We ran ωB97X-D3(BJ) on gaseous LaCl2(NCO)⁻ (doublet, anion of: dichloro(isocyanato)lanthanum) and found that its Hirshfeld charge of the lanthanum atom is 0.38 e, its charge on each chlorine atom by Hirshfeld partitioning is -0.42 e, its Hirshfeld charge on the isocyanato ligand is -0.54 e, its Hirshfeld spin density on La is 0.94, its Hirshfeld spin on each Cl is 0.02 and its Hirshfeld spin population on the isocyanato ligand is 0.02.

When gaseous LaCl2(OMe) (name: dichloro(methoxo)lanthanum) is calculated with ωB97X-D3(BJ), the Hirshfeld charge of the lanthanum atom is 1.02 e, the charge on each chlorine atom by Hirshfeld partitioning is -0.36 e and the Hirshfeld (stockholder) charge of coordinated methoxide is -0.30 e.

We ran ωB97X-D3(BJ) on gaseous La(iPrCp)⁻ (doublet, anion of: (isopropylcyclopentadienyl)lanthanum) and found that its Hirshfeld charge of the lanthanum atom is -0.47 e, its Hirshfeld charge on the isopropylcyclopentadienyl ligand is -0.53 e, its Hirshfeld spin density on La is 0.79 and its Hirshfeld spin population on the isopropylcyclopentadienyl ligand is 0.21.

When gaseous LaBr2(NH2)⁺ (doublet, cation of: amidodibromolanthanum) is calculated with ωB97X-D3(BJ), the Hirshfeld charge of the lanthanum atom is 1.12 e, the algebraically smallest Hirshfeld charge of an individual bromine atom is -0.18 e, the maximum Br partial atomic charge (Hirshfeld) is -0.14 e, the amido ligand charge (Hirshfeld) is 0.19 e, the Hirshfeld spin density on La is 0.00 and the lowest Hirshfeld spin population on a single Br atom is 0.00.

We ran ωB97X-D3(BJ) on gaseous La(OH)3⁻ (doublet, anion of: trihydroxolanthanum) and found that its Hirshfeld charge of the lanthanum atom is 0.20 e, its sum of the O and H Hirshfeld charges in each hydroxo ligand is -0.40 e, its Hirshfeld spin density on La is 0.97 and its Hirshfeld spin per OH ligand is 0.01.

We ran ωB97X-D3(BJ) on gaseous La(OMe)⁻ (doublet, anion of: methoxolanthanum) and found that its Hirshfeld charge of the lanthanum atom is -0.57 e, its Hirshfeld (stockholder) charge of coordinated methoxide is -0.43 e, its Hirshfeld spin density on La is 0.99 and its Hirshfeld spin density on the methoxy group is 0.01.

We ran ωB97X-D3(BJ) on gaseous La(OH) (name: hydroxolanthanum) and found that its Hirshfeld charge of the lanthanum atom is 0.28 e and its net Hirshfeld charge of the hydroxide ligand is -0.29 e.